Within LAK on r2SCAN geometries, a Ga atom (neighbours O at 1.79, 1.83 and 1.88 Å; nearest metal Zn at 2.91 Å; 1.81 Å from the defect) at an O vacancy (charge +1; the missing O was bonded to 1 In, 1 Ga and 1 Zn; nearest metals Ga at 1.8 Å, In at 2.1 Å, Zn at 2.7 Å, Zn at 3.0 Å and Ga at 3.4 Å) in InGaZnO₄ with an amorphous structure (remark: a learned potential made the glass; this form is never the stable one in HSE06) is found to have a s-projected atomic spin population (PAW sphere) of 0.041 electrons, a p component of the local spin magnetization in the PAW sphere of 0.057 electrons and a d-orbital spin population in the atom's PAW sphere of 0.015 electrons.